First-principles data

crystal, space group, method, result
anatase TiO2, "I41/amd, tetragonal", DFT-LDA, relative energy (rutile phase = 0) -5.83 meV per atom
tetragonal Cd3S2Se, "I-4m2, tetragonal", Stillinger-Weber (force field), shear modulus (VRH average) 37.69 GPa; isotropic Young's modulus in the Voigt–Reuss–Hill (VRH) scheme 93.06 GPa; stiffness matrix element C11 111.2 GPa; stiffness matrix element C12 26.46 GPa; stiffness matrix element C13 37.52 GPa; stiffness matrix element C33 100.4 GPa